Calculated properties

* single-layer SnSe with the SnS-type structure, at +4% strain along the zigzag axis with the other axis held, in a form that is relaxed from a start with the two planes slid opposite ways, and the metals close together between the chalcogens, on the polar form's lattice: r2SCAN+rVV10 (remark: not checked against measurements) energy difference ΔE relative to the polar phase 263.01 meV per 4-atom cell
* single-layer GeS with the SnS-type structure, in a form that is relaxed from a start with the two planes slid opposite ways, and the metals close together between the chalcogens, on the polar form's lattice: DFT (r2SCAN) (remark: not checked against measurements) energy difference ΔE relative to the polar phase 75.28 meV per 4-atom cell
* an SnS-type monolayer of SnGeSeTe (Ge and Se above, Sn and Te below), in a form with the polar displacement along the diagonal, on its own relaxed lattice: DFT (LDA) (remark: not checked against measurements; the gap closes away from the polar form, so it's sensitive to the k-mesh) energy difference ΔE relative to the polar phase 27.68 meV per 4-atom cell
* single-layer GeSe with the SnS-type structure, at +4% biaxial strain, in a form that is relaxed from a start with the two planes slid opposite ways, and the metals close together between the chalcogens, on the polar form's lattice: DFT (r2SCAN) (remark: not checked against measurements) energy difference ΔE relative to the polar phase -23.29 meV per 4-atom cell